First-principles data

LaZrPt2Ge2 in P-3m1 was studied in MS-B86bl, where its ΔHf equals -1.11 eV/atom.
BaSr2S3 in P-3m1 was studied in PBEsol, where its ΔHf equals -2.17 eV/atom.